compound	case	theory	remark	result
a free-standing (100) film of 7 cation layers cut from monoclinic (P21/c) ZrO2	bare	r2SCAN+rVV10	not checked against measurements	mean d(M–O_2c) on the higher-E_vac face 1.98 Å; average Bader charge of 2-fold cation-coordinated oxygen at the higher-vacuum-level surface -1.21 e; mean d(M–O_4c) on the higher-E_vac face 2.25 Å; average Bader charge of 4-fold cation-coordinated oxygen at the higher-vacuum-level surface -1.39 e
slab model of the orthorhombic Pca21 Hf0.5Zr0.5O2 (010) surface (free-standing, 6 cation layers)	alternating hafnium and zirconium planes, polar along c, strained +1.5% in both in-plane directions, both faces bare	r2SCAN+rVV10	not checked against measurements; it may have no barrier to the lower form; only metastable	average bond length of 2-fold coordinated surface O 1.98 Å; avg. Bader charge of surface O (CN = 2) -1.22 e; average bond length of 4-fold coordinated surface O 2.24 Å; avg. Bader charge of surface O (CN = 4) -1.37 e